When Mg2SiO4 (Fd-3m) is calculated with GGA-PBE, the εs is 8.1. In experiments on Mg2SiO4 (forsterite, Pnma), the static permittivity is 6.5 (ceramic, at 1 MHz). We ran GGA-PBE on TiSi₂O₆ (No. 5) (+0.75% biaxial strain in the (001) plane) and found that its largest O–ligand distance in the first coordination shell is 1.819 Å and its lattice strain Δd/d0 of the (001) planes is -0.245 %. When MgPbBi₂ (No. 123) (+2.4% biaxial strain in the (001) plane, other dimensions held) is calculated with LDA, the mean density of states in a window of roughly ±0.2 eV centred on EF is 0.497 states/eV per atom, the mean magnitude of the group velocity on the Fermi surface is 9.091 10⁵ m/s and the average in-plane normal stress (+ tensile, − compressive) is 2.194 GPa. We ran GGA-PBEsol on SnGeSTe (No. 160) (-3.6% biaxial strain in the (0001) plane, other dimensions held) (remark: without LO-TO splitting) and found that its top zone-centre optical mode is 206 1/cm.